First-principles data

formula & functional & remark & static relative permittivity εr \\
\hline
Si–P–O glass (29.1 at.% Si, 3.6 at.% P and 67.3 at.% O) & r2SCAN meta-GGA & a learned potential made the glass & 4.09 \\
BCN glass (atomic ratio B:C:N = 18:65:17, ρ = 3.217 g/cm³) & r2SCAN meta-GGA & a learned potential made the glass & 10.5 \\
amorphous Al48Si27Y25 oxynitride with 20% N & r2SCAN meta-GGA & a learned potential made the glass & 10.7 \\
Si–Sr–O glass (31.3 at.% Si, 3.1 at.% Sr and 65.6 at.% O) & r2SCAN meta-GGA & a learned potential made the glass & 4.70 \\
amorphous Nb50Hf25La25 oxide & r2SCAN meta-GGA & a learned potential made the glass & 23.3 \\
Si–B–Ca–O–N glass (20.9 at.% Si, 9.7 at.% B, 8.1 at.% Ca, 54.5 at.% O and 6.7 at.% N) & r2SCAN meta-GGA & a learned potential made the glass & 5.96 \\
Si–La–O–N glass (38.6 at.% Si, 3.8 at.% La, 6.9 at.% O and 50.7 at.% N) & r2SCAN meta-GGA & a learned potential made the glass & 10.6 \\
Si–K–P–Na–O glass (19.6 at.% Si, 11.8 at.% K, 5.9 at.% P, 2 at.% Na and 60.8 at.% O) & r2SCAN meta-GGA & a learned potential made the glass & 5.25 \\
amorphous Si51K30B19 oxide & r2SCAN meta-GGA & a learned potential made the glass & 5.44 \\
Si–B–O glass (20.8 at.% Si, 15.1 at.% B and 64.2 at.% O) & r2SCAN meta-GGA & a learned potential made the glass & 3.74 \\
Si–O–N glass (35.8 at.% Si, 49.4 at.% O and 14.8 at.% N) & r2SCAN meta-GGA & a learned potential made the glass & 4.55 \\
SiB5.4N3.6 glass (ρ = 2.648 g/cm³) & r2SCAN meta-GGA & a learned potential made the glass & 13.9 \\
Zn–Ge–W–Ga–O glass (21.3 at.% Zn, 11.9 at.% Ge, 4 at.% W, 2.4 at.% Ga and 60.5 at.% O) & r2SCAN meta-GGA & a learned potential made the glass & 10.9 \\
amorphous Si78B22 oxynitride with 78% N & r2SCAN meta-GGA & a learned potential made the glass & 7.41 \\
amorphous Si57Ca18Al13Ge12 oxide & r2SCAN meta-GGA & a learned potential made the glass & 5.97 \\
Ta–Zr–O glass (24 at.% Ta, 5.3 at.% Zr and 70.7 at.% O) & r2SCAN meta-GGA & a learned potential made the glass & 18.7 \\
Ta–W–O glass (20.1 at.% Ta, 7.4 at.% W and 72.5 at.% O) & r2SCAN meta-GGA & a learned potential made the glass & 17.3 \\
SiCN0.5 glass (ρ = 2.852 g/cm³) & r2SCAN meta-GGA & a learned potential made the glass & 11.2 \\
Hf–Lu–Al–O glass (26.1 at.% Hf, 5.6 at.% Lu, 3.1 at.% Al and 65.2 at.% O) & r2SCAN meta-GGA & a learned potential made the glass & 18.6 \\
Ga–In–Sn–O glass (34.4 at.% Ga, 2.8 at.% In, 2.4 at.% Sn and 60.5 at.% O) & r2SCAN meta-GGA & a learned potential made the glass & 11.3 \\
SiCN:H glass (13 at.% Si, 50 at.% C, 6 at.% N and 31 at.% H, ρ = 2.228 g/cm³) & r2SCAN meta-GGA & a learned potential made the glass & 9.03 \\
GeAsSe glass (atomic ratio Ge:As:Se = 40:25:35) & r2SCAN meta-GGA & a learned potential made the glass & 16.7 \\
Si–La–Al–O–N glass (25.8 at.% Si, 7.3 at.% La, 5.4 at.% Al, 43 at.% O and 18.4 at.% N) & r2SCAN meta-GGA & a learned potential made the glass & 9.82 \\
SiN0.429 glass (ρ = 2.320 g/cm³) & r2SCAN meta-GGA & a learned potential made the glass & 13.2 \\